Computed values

Within rSCAN, D03 trimanganese silicide (under uniaxial strain of -0.5% in the [111] direction) is found to have a near-Fermi-level density of states (DOS, window half-width ≈ 0.2 eV) of 0.479 states/eV per atom, a mean Fermi speed of 2.788 10⁵ m/s, a spin polarization P close to the Fermi level of -71.36 % and a maximum local spin moment of 1.722 μ_B. Experiment gives unstrained Mn3Si (DO3, Fm-3m) an ordered moment of 0.19 μB (for Mn, A,C site).

Cr₂Pd₃Pt₅ (Pm, no. 6) (ferromagnetic) was studied in OFR2, where its near-Fermi-level density of states (DOS, window half-width ≈ 0.2 eV) equals 1.278 states/eV per atom, its spin polarization P close to the Fermi level equals 38.93 % and its maximum local spin moment equals 2.930 μ_B.

NiAgCuAl (Pmmm, no. 47) (+3% equibiaxial strain in (001)) was studied in HSE12s, where its near-Fermi-level density of states (DOS, window half-width ≈ 0.2 eV) equals 0.295 states/eV per atom and its mean Fermi speed equals 8.966 10⁵ m/s.

NdPd₂Sn₂ (I4/mmm, no. 139) was studied in mBEEF, where its near-Fermi-level density of states (DOS, window half-width ≈ 0.2 eV) equals 1.509 states/eV per atom, its spin polarization P close to the Fermi level equals 61.89 % and its maximum local spin moment equals 3.109 μ_B.

ε-titanium(II) oxide ((0001) plane strained biaxially by +1.5%, remaining dimensions unchanged) was studied in GFN1-xTB (tight binding), where its near-Fermi-level density of states (DOS, window half-width ≈ 0.2 eV) equals 0.961 states/eV per atom, its energy difference ΔE with respect to the unstrained lattice equals 6.265 meV atom⁻¹ and its average in-plane normal stress (+ tensile, − compressive) equals 5.718 GPa.

WNi₃ (P6₃/mmc, no. 194) was studied in rSCAN, where its near-Fermi-level density of states (DOS, window half-width ≈ 0.2 eV) equals 0.902 states/eV per atom.

CaCoAgSi₂ (I-4m2, no. 119) (constrained to the CaCoCuSi₂ lattice) was studied in PBEsol, where its near-Fermi-level density of states (DOS, window half-width ≈ 0.2 eV) equals 0.667 states/eV per atom, its spin polarization P close to the Fermi level equals -3.49 %, its Hill-averaged shear modulus G_H equals 60.11 GPa, its Young's modulus E in the Hill approximation equals 159.7 GPa, its stiffness matrix element C11 equals 208.8 GPa and its stiffness matrix element C12 equals 104.3 GPa.

TaCu (P2₁/m, no. 11) was studied in r2SCAN+rVV10, where its near-Fermi-level density of states (DOS, window half-width ≈ 0.2 eV) equals 0.639 states/eV per atom and its mean Fermi speed equals 3.879 10⁵ m/s.